Computed values

Ti6PdSb in Pm-3, no. 200 / DFT-r2SCAN / formation energy from the elements: -0.39 eV per atom
MgSe2 in Pnnm, no. 58 / r2SCAN+rVV10 / formation energy from the elements: -0.96 eV per atom
CuMg2TaO5 in Cm, no. 8 / DFT-r2SCAN / formation energy from the elements: -2.63 eV per atom
Ir5Zn2GeB2 in Pmc2_1, no. 26 / DFT-r2SCAN / formation energy from the elements: -0.20 eV per atom
hexagonal CoO / r2SCAN+U / formation energy from the elements: -1.23 eV per atom [measured: CoO (Fm-3m): formation enthalpy = -237.9 kJ/mol]
CsCuHfTe3 in Cmcm, no. 63 / r2SCAN+rVV10 / formation energy from the elements: -0.93 eV per atom
SrPo2Te2 in P4/nmm, no. 129, spin-paired calculation / DFT-r2SCAN / formation energy from the elements: -0.78 eV per atom
KMgGeP2 in C2/m / r2SCAN+rVV10 / formation energy from the elements: -0.52 eV per atom
KNbBr6 in Cm, no. 8 / r2SCAN+rVV10 / formation energy from the elements: -1.25 eV per atom
K2UZrO6 in Fm-3m, no. 225 / DFT-PBEsol / formation energy from the elements: -2.92 eV per atom
monoclinic CeNbO4 / DFT-r2SCAN / formation energy from the elements: -3.39 eV per atom
CsScV2O7 in R3m / DFT-r2SCAN / formation energy from the elements: -2.89 eV per atom
Hf2SnB2 in P-6m2, no. 187 / DFT-r2SCAN / formation energy from the elements: -0.80 eV per atom
KTaH3 in Pm-3m, no. 221 / DFT-r2SCAN / formation energy from the elements: 0.13 eV per atom
SrPdIn in Pnma, no. 62 / DFT-r2SCAN / formation energy from the elements: -0.72 eV per atom
GaAlCl6 in P312, no. 149 / r2SCAN+rVV10 / formation energy from the elements: -1.60 eV per atom